Nb3B2 (P4/mbm), (100) surface, 12.3 Å film
functional: LDA
workfunction: 4.2 eV
experimental value: Nb3B2 (P4/mbm): work function = 3.37 eV (298 K)

HfPtTe4 (C2/m)
functional: PBE+D3(BJ)
average distance from Pt to its 6 nearest neighbors: 2.747 Å
average distance from Hf to its 6 nearest neighbors: 2.855 Å

(110)-oriented tetragonal HfZrO4 surface (I41/a, no. 88), 7.1 Å thick
functional: r2SCAN
computed lowest direct band-gap energy E_dir: 4.118 eV

chalcopyrite CuAlS2 (I-42d, no. 122)
functional: PBE
E_f: -0.8 eV atom⁻¹

(10-10)-oriented trigonal Mg2CdZn3O6 surface (P31m, no. 157), 14.9 Å thick
functional: PET-OMat-S (machine-learned potential)
surface energy: 1.1 J/m2

rhombohedral La4Mn7CoGe4 (R3m, no. 160)
functional: r2SCAN
remark: doubtful: it includes the strain energy of another functional's geometry
E_f: 0.0 eV atom⁻¹

Hf4ZrC5 (R-3m)
functional: PBE
E_f: -1.0 eV atom⁻¹

spinel ZnMn2O4, neutral point defect Li(i), calculated in a cell of 28 atoms
functional: PBE+U
remark: not the ground state
total magnetization of the cell: 33 μ_B
max. atomic spin moment ms: 4.139 μ_B

Hf2S (P63/mmc), (10-10) surface, 5.8 Å film
functional: PBE
remark: doubtful: it includes the strain energy of another functional's geometry
surface energy: 2.2 J/m2

(001)-oriented cubic HfTe2 surface (Fd-3m, no. 227), 11.3 Å thick
functional: PBEsol
surface energy: 0.5 J/m2

Mg5Zn2O7 (C2/m), (001) surface, 13.2 Å film
functional: r2SCAN
E_vac − E_CBM: 2.1 eV

trigonal WPN (P3m1, no. 156)
functional: PBE0+D3(BJ)
computed band gap Eg: 1.6 eV